Simulation summary

r²SCAN gives Sc3SiTe2 (C2/m) a bulk modulus of 70 GPa. r²SCAN gives rhombohedral Bi$_2$Te$_3$ a density of 7.29 g/cm³, an energy above competing phases of -64 meV/atom and a cohesive energy of 2.54 eV/atom. When it is measured, the density is 7.73 g/cm³ (tetradymite) and the cohesive energy is 2.34 eV per atom (heats of formation). r²SCAN gives the V$_{O}^{×}$ defect in LuGaO$_3$ (P6$_3$cm) (in the oxygen-rich limit) a formation energy of 5.18 eV. r²SCAN predicts that 14H-SiC has a bulk modulus of 228 GPa. Measurements on SiC (β, F-43m) find a bulk modulus of 220 GPa.